At the a tunnelling model on r²SCAN (our DFT code, unrelaxed, spin orbit: False) level, Sb for Si in plane 5 (site 1, with 2 Ge and 2 Si as neighbours) at a contact of amorphous Ti0.50(Si,Ge)0.50 on Si0.5Ge0.5, sample 2 shows a log₁₀(ρ_c in Ω·cm²) of -9.55. At the PET-MAD (a learned potential) level, O/Nb/Os/Nb(110) shows an adsorption energy of atomic oxygen at 1/4 monolayer coverage of -6.32 eV, an E_ads(O) from 1/4 to 1/2 ML of -5.71 eV, a ΔE_ads(O, 1/2 → 1 ML) of -4.96 eV and a surface-normal vibrational wavenumber of O at 1/4 ML of 504 cm^-1. At the r²SCAN (our DFT code, free layers: 2, layers: 4, spin orbit: False) level, adsorbed oxygen on a single-layer V skin on Pt(111) (slab strained by +4%) shows an adsorption energy of atomic oxygen at 1/4 monolayer coverage of -6.11 eV and a Δφ(θ = 1/4 ML) of 0.11 eV. At the r²SCAN (VASP, free layers: 2, k points: 12, layers: 4, spin orbit: False) level, the O/Ta(110) adsorption system shows an adsorption energy of atomic oxygen at 1/4 monolayer coverage of -5.28 eV and a Δφ(θ = 1/4 ML) of -0.47 eV.